In2AlN3 (P-3m1), (0001) plane strained biaxially by +2.4%, remaining dimensions unchanged by PBEsol => computed direct band gap 0.902 eV